## O_i in amorphous InGaZnO₄ with a low mass density of 5.53 g/cm³, at a site where it rests at charge 0 as a peroxide ion, with O bonded to Zn at 2.06 Å, Ga at 2.23 Å, In at 2.43 Å, and O bonded to Zn at 2.03 Å, In at 2.19 Å, Fermi level at the conduction band minimum, against ½O2
DD-PBE0 results
remark: a learned potential made the glass; not checked against measurements, and a related check on crystals missed; one site in one model
ΔEf (charge 0): 0.88 eV
ΔEf (charge -2): -1.90 eV

## β-ZrF₄(100) surface, reaction Zr(HCOO)* + F* + HCOOH(g) → Zr(HCOO)2* + HF(g) at a top Zr atom (originally bonded to 6 F), 1.54 nm² cell
HSE06-D3(BJ)//r2SCAN+rVV10 results
remark: not checked against measurements
ΔE_uptake of the ligand: -0.01 eV

## gas-phase oxidative addition Ru(CH3)Cp(CO) + HI → RuH(CH3)CpI(CO)
PW6B95-D3(BJ)//ωB97X-D3(BJ) results
remark: the same calculation in ωB97M-V missed its lab check on transition metals' reaction enthalpies
heat of reaction ΔH at 298 K: -136.2 kJ/mol

## tantalum metal (No. 229), F bound to a monovacancy
r2SCAN results
remark: not checked against measurements
base-10 logarithm of the number of vacancies per host atom needed to bind half of the fluorine atoms at 100 °C: -25.7
base-10 logarithm of the number of vacancies per host atom needed to bind half of the fluorine atoms at 400 °C: -14.4
base-10 logarithm of the number of vacancies per host atom needed to bind half of the fluorine atoms at 800 °C: -9.2